First-principles data

## non-resonant production of the fragment ion pair Co⁺ + OH⁻ by electron impact on gaseous Co(OH)
r2SCAN-D4//ωB97X-D3(BJ) results
remark: not checked against measurements
thermochemical onset at 0 K: 9.95 eV

## the gas-phase dissociative electron attachment e⁻ + SrI2 → SrI + I⁻
B2GP-PLYP-D3(BJ)//ωB97X-D3(BJ) results
remark: not checked against measurements
thermochemical onset at 0 K: 0.65 eV

## the gas-phase dissociative electron attachment e⁻ + Ga(OMe) → Ga⁻ + OCH3
B2GP-PLYP-D3(BJ)//ωB97X-D3(BJ) results
remark: not checked against measurements; an atom's spin-orbit lowering may be too small
thermochemical onset at 0 K: 3.98 eV

## NbFCl₂⁻ formation by electron attachment to gas-phase NbF₂Cl₂ with loss of a neutral fluorine atom
CCSD(T)//ωB97X-D3(BJ) results
remark: not checked against measurements
thermochemical onset at 0 K: 3.85 eV

## gas-phase dissociative ionization e⁻ + InH2(NEtMe) → InH(NEtMe)⁺ + H + 2 e⁻
r2SCAN-D4//ωB97X-D3(BJ) results
remark: not checked against measurements
thermochemical onset at 0 K: 9.20 eV

## the gas-phase ion-pair formation e⁻ + SbH2 → SbH⁺ + H⁻ + e⁻
PBE0-D3(BJ)//ωB97X-D3(BJ) results
remark: not checked against measurements
thermochemical onset at 0 K: 10.69 eV

## the gas-phase dissociative electron attachment e⁻ + BHI → BH + I⁻
CCSD(T)//ωB97X-D3(BJ) results
remark: not checked against measurements
thermochemical onset at 0 K: -0.28 eV

## process e⁻ + As(SiH₃)₂ → As(SiH₃)⁻ + SiH₃ (DEA, gas phase)
ωB97M-V//ωB97X-D3(BJ) results
remark: not checked against measurements
thermochemical onset at 0 K: 1.12 eV

## gas-phase dissociative ionization e⁻ + SiH2Et2 → SiHEt2⁺ + H + 2 e⁻
r2SCAN-D4//ωB97X-D3(BJ) results
remark: not checked against measurements
thermochemical onset at 0 K: 10.35 eV

## gas-phase dissociative ionization e⁻ + ZnEt(iPr) → ZnEt⁺ + iPr + 2 e⁻
B2GP-PLYP-D3(BJ)//ωB97X-D3(BJ) results
remark: not checked against measurements
thermochemical onset at 0 K: 9.47 eV

## gas-phase dissociative ionization e⁻ + SbHMe2 → SbHMe⁺ + CH3 + 2 e⁻
ωB97M-V//ωB97X-D3(BJ) results
remark: not checked against measurements
thermochemical onset at 0 K: 10.45 eV

## the gas-phase dissociative ionization e⁻ + SiCl2BrI → SiClBrI⁺ + Cl + 2 e⁻
PBE0-D3(BJ)//ωB97X-D3(BJ) results
remark: not checked against measurements
thermochemical onset at 0 K: 11.97 eV